DFT results

We ran DFT-LDA on orthorhombic Zr$_{3}$Ta$_{2}$Al intermetallic in Cmmm, no. 65 (remark: doubtful: it includes the strain energy of another functional's geometry) and found that its energy of mixing ΔE$_{mix}$ (reference states: Ta$_{5}$Al and Zr$_{5}$Al, both in space group Cmmm) is 96.67 meV per atom.